Simulation summary

formula	symmetry	case	method	result
CsLaS2	R-3m	neutral Cs vacancy, under +2% of biaxial strain in the (0001) plane (on the ordered crystal's own axes), 28-atom cell	B3LYP	calculated widest gap in the density of states around EF 3.229 eV; calculated occupied-unoccupied gap 0.871 eV; total magnetization of the cell 1 μB; maximum local spin moment 0.064 μB
rhombohedral ordered AlP0.5As0.5	R3m, No. 160	+1.2% biaxial epitaxial strain on (0001), i.e. {111} referred to the cubic parent cell	HSE06@PBE	calculated widest gap in the density of states around EF 2.149 eV; calculated occupied-unoccupied gap 2.149 eV